Simulation summary

formula & symmetry & system & theory & result \\
\hline
orthorhombic Hf2Cu2GeSiBiSb & I2_12_12_1 & - & PET-OMat-S (machine-learned potential) & mean atomic volume 19 Å³ per atom \\
orthorhombic Bi3SbSeTe5 & Imm2 & - & OFR2 & DOS within ~0.4 eV of EF 0.591 states/eV per atom \\
HfTa2MoC4 & I-4m2 & Sn substituting for Ta (site 1 of 2), 6.25% Sn & r²SCAN & DOS within ~0.4 eV of EF 0.335 states/eV per atom \\
orthorhombic ZrPdSi & Pnma & Ti at the Zr position, 1 out of 8 & r2SCAN+D3(BJ)-ATM & energy of substitution 0.7 eV \\
monoclinic MgCdSSe & Cm & neutral Mg vacancy (next to 1 S and 3 Se), 36-atom cell, μi = μi(pure element) & PBEsol & ΔEf 5.1 eV \\
monoclinic Cs3Bi3S3TeSe2 & Cm & - & r²SCAN & mean atomic volume 34 Å³ per atom \\
Ti2NbSn & Cmcm & - & vdW-DF3-opt2 & calculated band gap 0.0 eV \\
Ca2MgO3 & Immm & P substituting for O (site 2 of 2), 1 in 15 & r2SCAN+rVV10 & total spin moment per cell 1 Bohr magnetons; maximum atom-resolved spin moment 0.416 Bohr magnetons \\